According to r2SCAN ΔSCF on r2SCAN+rVV10 geometries, an S atom (bonded to 2 C, and to Ta of the surface) of intact adsorbed thiophene on clean, distorted cubic TaN(100) surface (at a coverage of 0.65/nm²) (remark: not checked against measurements; the thin slab distorts; the surface is metastable, as it has a lower form; the slab is probably too thin, so it may be 0.4 eV off) has a core-level S 2p3/2 binding-energy shift (relative to S bonded to 2 C in gaseous thiophene, after adding the adsorbate-free surface's work function) of -3.16 eV, an initial-state part of the S 2p3/2 shift (relative to S bonded to 2 C in gaseous thiophene, after adding the adsorbate-free surface's work function) of -0.27 eV and a final-state (screening) part of the S 2p3/2 shift (relative to S bonded to 2 C in gaseous thiophene, after adding the adsorbate-free surface's work function) of -2.89 eV.
At the r2SCAN ΔSCF on r2SCAN+rVV10 geometries level, an S atom (bonded to H and C, and to 2 Pd of the surface) of intact adsorbed EtSH on clean (111) surface of palladium (at a coverage of 0.95/nm²) (remark: not checked against measurements) shows a core-level S 2p3/2 binding-energy shift (relative to S bonded to H and C in gaseous EtSH, after adding the adsorbate-free surface's work function) of -0.22 eV, an initial-state part of the S 2p3/2 shift (relative to S bonded to H and C in gaseous EtSH, after adding the adsorbate-free surface's work function) of 3.26 eV and a final-state (screening) part of the S 2p3/2 shift (relative to S bonded to H and C in gaseous EtSH, after adding the adsorbate-free surface's work function) of -3.48 eV.